Computed values

With r²SCAN + Landauer transport, we obtain for Ag substituting for Al at the Σ3 (112)[1-10] symmetric tilt grain boundary in CsCl-type NiAl (2.49 solute atoms per nm²) (remark: this method missed its lab check on pure metals' clean boundaries; may not be converged) a solute-induced increase in specific grain boundary resistance of 0.043 fΩ m², a RA product of 0.334 fΩ m², a ⟨R⟩, average electron reflection probability of 25.9 % and a Landauer conductance divided by cross-sectional area of 0.7758 ×10¹⁵ S/m².
Calculations on Ta in the Σ = 5 (210) symmetric tilt boundary of fcc Cu, tilt axis [001] (substituting for Cu, 1.17 solute atoms per nm²) with PBEsol + Landauer transport (remark: the same calculation in r2SCAN missed its lab check on pure metals' clean boundaries; may not be converged) yield a solute-induced increase in specific grain boundary resistance of 0.259 fΩ m², a RA product of 0.398 fΩ m², a ⟨R⟩, average electron reflection probability of 31.6 % and a Landauer conductance divided by cross-sectional area of 0.7934 ×10¹⁵ S/m².
Calculations on B at the Σ7 (321)[-111] symmetric tilt grain boundary in bcc W (interstitial, 5.32 solute atoms per nm²) with r²SCAN + Landauer transport (remark: this method missed its lab check on pure metals' clean boundaries; the solute changed the boundary's structure; may not be converged) yield a solute-induced increase in specific grain boundary resistance of 0.39 fΩ m², a RA product of 1.56 fΩ m², a ⟨R⟩, average electron reflection probability of 56.5 % and a Landauer conductance divided by cross-sectional area of 0.3614 ×10¹⁵ S/m².
Calculations on Co at the (10-11)[1-210] symmetric tilt grain boundary in hcp Ru (substituting for Ru, 7.6 solute atoms per nm²) with PBEsol + Landauer transport (remark: the same calculation in r2SCAN missed its lab check on pure metals' clean boundaries; the functionals differ widely on the added resistance; what a magnetic solute adds depends strongly on the functional; the functionals differ on the solute's moment; may not be converged; its magnetic state is unsure) yield a solute-induced increase in specific grain boundary resistance of 0.026 fΩ m², a RA product of 0.310 fΩ m², a ⟨R⟩, average electron reflection probability of 33.4 % and a Landauer conductance divided by cross-sectional area of 1.078 ×10¹⁵ S/m².
With r²SCAN + Landauer transport, we obtain for Co substituting for Ru at the Σ3 (111)[1-10] symmetric tilt grain boundary in CsCl-type RuAl (6.49 solute atoms per nm²) (remark: this method missed its lab check on pure metals' clean boundaries; the functionals differ widely on the added resistance; what a magnetic solute adds depends strongly on the functional; the functionals differ on the solute's moment; may not be converged) a solute-induced increase in specific grain boundary resistance of 0.12 fΩ m², a RA product of 1.62 fΩ m², a ⟨R⟩, average electron reflection probability of 69.3 % and a Landauer conductance divided by cross-sectional area of 0.4265 ×10¹⁵ S/m².
Calculations on S impurity at the bcc Mo Σ9 (221)[1-10] symmetric tilt GB (substituting for Mo, 3.36 solute atoms per nm²) with r²SCAN + Landauer transport (remark: this method missed its lab check on pure metals' clean boundaries; may not be converged) yield a solute-induced increase in specific grain boundary resistance of 0.206 fΩ m², a RA product of 1.10 fΩ m², a ⟨R⟩, average electron reflection probability of 56.8 % and a Landauer conductance divided by cross-sectional area of 0.5168 ×10¹⁵ S/m².
Calculations on silicon at a Σ3 (112)[1-10] symmetrical tilt grain boundary in face-centered cubic aluminum (substituting for Al, 5.12 solute atoms per nm²) with LAK + Landauer transport (remark: the same calculation in r2SCAN missed its lab check on pure metals' clean boundaries; the solute changed the boundary's structure; may not be converged) yield a solute-induced increase in specific grain boundary resistance of -0.001 fΩ m², a RA product of 0.350 fΩ m², a ⟨R⟩, average electron reflection probability of 32.7 % and a Landauer conductance divided by cross-sectional area of 0.9338 ×10¹⁵ S/m².
With r²SCAN + Landauer transport, we obtain for O_i at the asymmetric 31° (-5 -3 4)/(-3 2 1) GB in θ-CuAl2 (site ranked 3 of 88 from the most stable by a learned potential, 0.91 solute atoms per nm²) (remark: this method missed its lab check on pure metals' clean boundaries) a solute-induced increase in specific grain boundary resistance of 0.080 fΩ m², a RA product of 1.08 fΩ m², an average reflection probability R for electrons incident from the (-5 -3 4) grain of 51.3 %, an average reflection probability R for electrons incident from the (-3 2 1) grain of 49.8 % and a Landauer conductance divided by cross-sectional area of 0.4684 ×10¹⁵ S/m².